Computed values

formula	symmetry	system	method	remark	result
amorphous In-Ga-Zn oxide (In:Ga:Zn = 2:1:1)	-	O atom (bonded to 1 In, 1 Ga and 1 Zn; 3.37 Å from the defect) at interstitial H (charge -1; as a hydroxyl; nearest metals In at 2.6 Å, In at 2.7 Å, Zn at 2.8 Å, Ga at 2.8 Å and Zn at 3.2 Å)	LAK on r2SCAN geometries	such values missed their lab check; a learned potential made the glass; it may ionize in a larger cell; metals trap two of the electrons, and in HSE06 such forms are almost never as stable as charge +1	¹⁷O quadrupole coupling C_Q (eQV_zz/h) 4.55 MHz
aqueous [Ru(SO4)(OH)(H2O)4] complex	-	octahedral, doublet, ligand bound by 1 sulfuryl O; ligand, in any protonation state: sulfate	ωB97M-V/SMD//B3LYP-D4 with no outer waters	-	Wiberg bond order from Ru to the ligand's sulfuryl O 0.47; WBI(Ru–OH) 0.77; minimum ruthenium–water Wiberg bond index 0.25; largest Wiberg index between ruthenium and any aqua ligand 0.34
InGaZnO4 (amorphous)	-	O atom (of a hydroxyl; neighbours Zn at 2.09 Å (which has 5 O), In at 2.18 Å (6 O), Zn at 2.28 Å (4 O); H at 0.972 Å; 0.97 Å from the defect) at interstitial H (charge -1; as a hydroxyl; nearest metals Zn at 2.6 Å, Zn at 2.7 Å, In at 2.7 Å, Ga at 3.1 Å and Ga at 3.3 Å)	LAK ΔSCF on r2SCAN geometries	a learned potential made the glass; metals trap two of the electrons, and in HSE06 such forms are almost never as stable as charge +1; includes a lasting rearrangement of the glass; without the cell's charged background, about 0.2 eV higher per unit of positive charge	O 1s core-level binding energy shift relative to the O average in the defect-free film 1.65 eV
(101) surface of α-cristobalite SiO2 with 4.9 Q³ silanols/nm²	-	band of the bend of OH bonded to Si (2 modes per cell) at the reacting site before the step O-HfCl3* + H2O → O-HfCl2(OH)* + HCl (earlier: HfCl4 binds at O-H and loses Cl as HCl), cell area 1.6 nm²	DFT (PBEsol)	not checked against measurements; less sure, as it couples to atoms that were held; rough, from few k-points	IR band intensity per simulation cell (sum over both field directions parallel to the surface) 370 km/mol
SiCl4(ads) on Si-terminated TiSi2(111), C54 phase	-	-	rev-vdW-DF2	-	longest chlorine-silicon bond length in the adsorbate 2.04 Å
Ga2O3 (amorphous)	-	Ga atom (with a share of the trapped electrons; neighbours O at 1.84, 1.90 and 1.96 Å; nearest metal Ga at 2.46 Å; 4.71 Å from the defect) at an O vacancy holding one H (charge -1; as H on metal; the missing O was bonded to 3 Ga; nearest metals Ga at 1.7 Å, Ga at 1.8 Å, Ga at 2.5 Å, Ga at 3.0 Å and Ga at 3.7 Å)	r2SCAN meta-GGA	such values missed their lab check; a learned potential made the glass; metals trap two of the electrons, and in HSE06 such forms are almost never as stable as charge +1	C_Q(⁷¹Ga) 28.2 MHz; electric-field-gradient (EFG) asymmetry η 0.61
TiN	Fm-3m	under uniaxial strain perpendicular to (110), in-plane lattice parameters fixed	r2SCAN meta-GGA	run without spin, though a magnetic state lies lower at the highest stress; past the first instability in r2SCAN	minimum phonon frequency over q-points commensurate with a small supercell at a tensile strain of 9% (excluding acoustic modes at Γ, imaginary given as negative) -0.96 THz; minimum phonon frequency over q-points commensurate with a small supercell at a tensile strain of 12% (excluding acoustic modes at Γ, imaginary given as negative) -2.42 THz; minimum phonon frequency over q-points commensurate with a small supercell at a tensile strain of 21% (excluding acoustic modes at Γ, imaginary given as negative) -4.02 THz
gas-phase dissociation Mo(O)MeCl⁺ → Mo(O)Me + Cl⁺	-	-	ωB97M-V//ωB97X-D3(BJ)	not checked against measurements	ΔE of dissociation at 0 K 9.18 eV